First-principles data

According to DFT-PBEsol, Co (space group P63/mmc) (in uniaxial strain normal to (10-10), lateral lattice held) (remark: past the first instability in PBEsol) has a magnetic moment per 2-atom cell at 33% tensile strain of 3.62 Bohr magnetons and a magnetic moment per 2-atom cell at 36% tensile strain of 3.66 Bohr magnetons.